With HSE06 hybrid DFT, we obtain for In3Al2P5 (C2/m) a near-Fermi-level density of states (DOS, window half-width ≈ 0.2 eV) of 0.333 states/eV per atom.
With DFT-LDA, we obtain for a KCaBrI2(010) slab (P21/m, #11) (4.6 Å film) a calculated min. direct gap of 4.106 eV.
Calculations on a neutral Nb-on-Pd antisite in NbFe4Pd (F-43m) (24-atom cell) with r2SCAN meta-GGA yield a near-Fermi-level density of states (DOS, window half-width ≈ 0.4 eV) of 0.819 states/eV per atom, a spin polarization ratio near the Fermi energy of -26.58 %, a total spin magnetic moment of the cell of 33.21 μB and a largest single-site spin moment (m_max) of 2.510 μB.
With BEEF-vdW, we obtain for Mg3In2Sn3 (P-1) a near-Fermi-level density of states (DOS, window half-width ≈ 0.4 eV) of 0.441 states/eV per atom.
Calculations on an Y5S6(010) slab (C2/m, #12) (5.8 Å film) with DFT (PBEsol) (remark: doubtful: the average over energy may be far from the value at the Fermi level itself, and can even change the other way) yield a near-Fermi-level density of states (DOS, window half-width ≈ 0.2 eV) of 0.401 states/eV per atom.
With r2SCAN-L, we obtain for a NbRhPt3(001) slab (Cmcm, #63) (7.7 Å film) a WF of 4.9 eV.
Calculations on Ti3Zr2C2N3 (C2/m, #12) with r2SCAN meta-GGA yield a ΔEf of -1.6 eV/atom.
With r2SCAN+D4, we obtain for a two-dimensional (2D) nanosheet of GaTeSiAs (P3m1, #156) (1 layer) (remark: doubtful: it includes the strain energy of another functional's geometry) a ΔEf of -0.1 eV/atom.
With HSE06 hybrid DFT, we obtain for niobium replacing tantalum in YTaGe (I4/mmm, #139) (1 in 10) a near-Fermi-level density of states (DOS, window half-width ≈ 0.4 eV) of 0.675 states/eV per atom.
With rVV10, we obtain for a two-dimensional (2D) nanosheet of HfZrSnSe6 (R3, #146) (2 layers) an energy of cleavage of 0.4 J m-2.
With r2SCAN+rVV10, we obtain for Cr4AgZnSe8 (F-43m) a net spin moment of 0.8 μB/atom.
With r2SCAN+D3(BJ), we obtain for a two-dimensional (2D) nanosheet of NdBr3 (Cmcm, #63) (1 layer) a net spin moment of 0.8 μB/atom.
Calculations on La4Zr3TiSi4 (I-42m, #121) with r2SCAN meta-GGA yield a near-Fermi-level density of states (DOS, window half-width ≈ 0.4 eV) of 1.102 states/eV per atom and a mixing energy relative to LaZrSi and LaTiSi in the P4/nmm structure of 7.566 meV atom⁻¹.
With DFT-LDA, we obtain for ZrTi2AgN (P4/mmm, #123) (remark: doubtful: it includes the strain energy of another functional's geometry) a ΔEf of -1.0 eV/atom.
With HSE06 hybrid DFT, we obtain for a neutral gold vacancy in Au2Ag5Al (Pbam, #55) (32-atom cell, from the pure elements) (remark: doubtful: it includes the strain energy of another functional's geometry) a formation energy of 1.0 eV.
Calculations on an YCu3P2(001) slab (C2/m, #12) (19.0 Å film) with HSEsol (remark: doubtful: it includes the strain energy of another functional's geometry) yield a γ_surf of 1.1 J m-2.